First-principles data

When Ba2SeTe (R-3m, no. 166) is calculated with DFT-r2SCAN, the n_avg (long-wavelength limit, mean over directions) is 2.254.
When Ca2SF2 (P-3m1, no. 164) is calculated with DFT-PBEsol, the n_avg (long-wavelength limit, mean over directions) is 1.856 and the optical anisotropy Δn (ne − no) is -0.102.
When Ga4C2SSe (I-4, no. 82) is calculated with DFT-PBEsol, the n_avg (long-wavelength limit, mean over directions) is 2.923.
We ran DFT-PBEsol on scandium orthovanadate (Cmcm, no. 63) and found that its n_avg (long-wavelength limit, mean over directions) is 2.123.
When Ca2LaTaO6 (R-3, no. 148) is calculated with DFT-PBEsol, the n_avg (long-wavelength limit, mean over directions) is 2.106 and the optical anisotropy Δn (ne − no) is -0.004.
When BaPbTe2 (R-3m, no. 166) is calculated with DFT-PBEsol, the n_avg (long-wavelength limit, mean over directions) is 3.225.
When RbLiTe (P4/nmm, no. 129) is calculated with DFT-PBEsol, the n_avg (long-wavelength limit, mean over directions) is 2.145 and the optical anisotropy Δn (ne − no) is -0.094.
When Sc3GaAl2N6 (P-3m1) is calculated with DFT-PBEsol, the n_avg (long-wavelength limit, mean over directions) is 2.882.